DFT results

YPtSb(110)/Ar(110) heterojunction by r²SCAN+rVV10 with HSE06 band edges => barrier height for holes going from YPtSb to Ar 7.96 eV, barrier height for electrons going from Ar to YPtSb -1.81 eV
Ta$_{2}$N(0001)/InSe(0001) [P6$_{3}$/mmc] by r²SCAN+rVV10 with HSE06 band edges (remark: this method failed a lab check: a barrier's change between two metals on one substrate) => electron Schottky barrier 0.585 eV, hole Schottky barrier 0.537 eV